DFT-PBE gives a neutral Ta vacancy in a sheet of TaNbS2Se2 (36-atom cell) a density of states within about 0.4 eV of the Fermi energy of 0.437 states/eV per atom.
PBE+D3(BJ) predicts that Cl_S (site 4 of 4) in Re1 S8 W3 in Pmm2 (12.5% Cl) has a density of states within about 0.4 eV of the Fermi energy of 0.186 states/eV per atom.
SCAN gives Si4GeC3 in P-43m (remark: doubtful) a density of states within about 0.4 eV of the Fermi energy of 0.081 states/eV per atom.
DFT-PBEsol gives Ge1 Pd4 Si3 in Pm a density of states within about 0.4 eV of the Fermi energy of 0.277 states/eV per atom.
DFT (LDA) gives Al6 Nb1 Ta1 in C2/m a density of states within about 0.4 eV of the Fermi energy of 0.168 states/eV per atom.
DFT-PBE gives Ca1 Ir1 S3 in Cmcm (remark: doubtful) a density of states within about 0.4 eV of the Fermi energy of 0.602 states/eV per atom.
DFT-PBE gives Nb1 Ta1 in Pm-3m a density of states within about 0.4 eV of the Fermi energy of 1.376 states/eV per atom and a mixing energy relative to Ta and Nb in the Im-3m structure of -1.454 meV atom⁻¹.
DFT (LDA) predicts that As substituting for Si in Ta2Si in I4/mcm (1 in 8) has a density of states within about 0.4 eV of the Fermi energy of 0.600 states/eV per atom.
DFT-r2SCAN predicts that Ga substituting for Ge (site 2 of 2) in PtPdGeSi in Pm (25% Ga) has a density of states within about 0.4 eV of the Fermi energy of 0.241 states/eV per atom.
DFT-PBEsol predicts that P_C (site 3 of 4) in C4 Ge7 Sn1 in P3m1 (8.33% P) has a density of states within about 0.4 eV of the Fermi energy of 0.158 states/eV per atom.
DFT-PBEsol gives neutral O_i in Hf1 O8 Ta2 Zr1 in Pm (24-atom cell) a density of states within about 0.4 eV of the Fermi energy of 0.296 states/eV per atom.
DFT (LDA) gives neutral V_Al in Al1 Ga3 N3 P1 in P3m1 (32-atom cell) a density of states within about 0.4 eV of the Fermi energy of 0.092 states/eV per atom.
DFT-r2SCAN gives tin carbide in R3m a density of states within about 0.4 eV of the Fermi energy of 0.061 states/eV per atom.
DFT-r2SCAN predicts that Ga substituting for Al (next to 9 Al and 5 Ru) in Ru2Al3 in I4/mmm (16.7% Ga) has a density of states within about 0.4 eV of the Fermi energy of 0.318 states/eV per atom.
rev-vdW-DF2 gives Bi_Sn in Ge1 Sn1 Te2 in Pmn2_1 (12.5% Bi) a density of states within about 0.4 eV of the Fermi energy of 0.137 states/eV per atom.
DFT-PBE gives L12 lanthanum tristannide a density of states within about 0.4 eV of the Fermi energy of 0.559 states/eV per atom.
PBE+D3 predicts that neutral Bi_Te (next to 2 Sb) in Bi1 Sb3 Te6 in Cm (30-atom cell) has a density of states within about 0.4 eV of the Fermi energy of 0.222 states/eV per atom.
DFT (LDA) gives As_Sn in Fe3 Sn1 in Fm-3m (1 in 8) a density of states within about 0.4 eV of the Fermi energy of 0.933 states/eV per atom, a spin polarisation near the Fermi level of -24.34 %, a total spin moment per cell of 45.85 μB and a maximum site-projected spin moment of 2.535 μB.
DFT-r2SCAN gives Pd_Ir in cubic Laves phase YIr2 (1 in 16) a density of states within about 0.4 eV of the Fermi energy of 0.654 states/eV per atom.
DFT-r2SCAN predicts that Li_Pd (next to 4 Mn, 4 Ni and 4 Pd) in Fe1 Mn1 Ni3 Pd3 in Pmmm (16.7% Li) has a density of states within about 0.4 eV of the Fermi energy of 0.479 states/eV per atom, a spin polarisation near the Fermi level of -44.02 %, a total spin moment per cell of 20.11 μB and a maximum site-projected spin moment of 3.979 μB.
DFT-PBE predicts that Bi_Sn in Ge4 Si3 Sn1 in P3m1 (1 in 4) has a density of states within about 0.4 eV of the Fermi energy of 0.146 states/eV per atom.
PBE+D3(BJ) gives As_S (next to 2 Nb and 1 W) in Nb1 S8 V1 W2 in Pmm2 (6.25% As) (remark: doubtful: the average over energy may be far from the value at the Fermi level itself, and can even change the other way) a density of states within about 0.4 eV of the Fermi energy of 0.496 states/eV per atom.
DFT (LDA) predicts that neutral V_N in N1 Ti1 Zr1 in Pmn2_1 (24-atom cell) has a density of states within about 0.4 eV of the Fermi energy of 0.671 states/eV per atom.
revPBE gives Mo1 O9 Re2 in Cmmm (remark: doubtful) a density of states within about 0.4 eV of the Fermi energy of 0.291 states/eV per atom.
DFT-r2SCAN gives a neutral N interstitial in HfTaN2 in P-6m2 (36-atom cell) a density of states within about 0.4 eV of the Fermi energy of 0.288 states/eV per atom.
DFT-r2SCAN gives Sn5Ge11 in Pmm2 (remark: doubtful) a density of states within about 0.4 eV of the Fermi energy of 0.043 states/eV per atom.
r2SCAN+D3(BJ)-ATM gives Ge substituting for Si (site 1 of 2) in PtPdSi2 in P21/m (under -3% of biaxial strain in the (010) plane (on the ordered crystal's own axes), 1 in 16) a density of states within about 0.4 eV of the Fermi energy of 0.212 states/eV per atom.
r2SCAN+rVV10 predicts that S2 Se2 V1 W1 in P3m1 has a density of states within about 0.4 eV of the Fermi energy of 0.155 states/eV per atom, a spin polarisation near the Fermi level of -36.77 % and a maximum site-projected spin moment of 0.978 μB.
DFT-PBEsol predicts that Pb_Sb in Au5 Sb1 in R32 (1 in 4) (remark: doubtful) has a density of states within about 0.4 eV of the Fermi energy of 0.291 states/eV per atom.
DFT-PBE predicts that Al substituting for Cd in CdSnAs2 in R-3m (1 in 7) has a density of states within about 0.4 eV of the Fermi energy of 0.479 states/eV per atom.
vdW-DF-C09 gives neutral V_Mo in Mo1 O2 S2 W1 in P-6m2 (24-atom cell) (remark: doubtful: the average over energy may be far from the value at the Fermi level itself, and can even change the other way) a density of states within about 0.4 eV of the Fermi energy of 0.114 states/eV per atom.
DFT (LDA) predicts that Cd_Cu (next to 8 Al and 3 Co) in Al6 Co1 Cu2 Ni1 in P3m1 (1 in 6) has a density of states within about 0.4 eV of the Fermi energy of 0.220 states/eV per atom.